* LaAuOSe [Cmme, No. 67]: r2SCAN conduction-band density-of-states effective mass 1.6 m0, effective density of states in the conduction band at 300 K 5e+19 cm^-3, energy distance from the lowest conduction band to the next 0.64 eV, hole mass 0.38 m0, m*_DOS,h 0.48 m0, effective density of states for holes at T = 300 K 8.3e+18 cm^-3
* ScAg₄Sn [P6/mmm, No. 191]: r2SCAN absorptive part of the interband relative permittivity at 0.5 eV 46, absorptive part of the interband relative permittivity at 0.75 eV 44, absorptive part of the interband relative permittivity at 1 eV 41, absorptive part of the interband relative permittivity at 1.25 eV 46, absorptive part of the interband relative permittivity at 1.5 eV 24, absorptive part of the interband relative permittivity at 2 eV 15
* NaLiUCl₆ [P-31c, No. 163]: HSE06 size of the largest magnetic moment inside any uranium atomic sphere 1.88 μ_B
* MgRuIrSi [F-43m]: r2SCAN ε′(633 nm) 5.1, ε2 at 633 nm 6.6